Computed values

crystal	symmetry	functional	remark	DOS within ~0.4 eV of EF [states/eV per atom]	spin polarization P close to the Fermi level [%]	largest atomic spin magnetic moment [Bohr magnetons]
CoPt3Ni2Al6	C2/m	DFT-HSE06	not the ground state	0.244	-1.69	1.731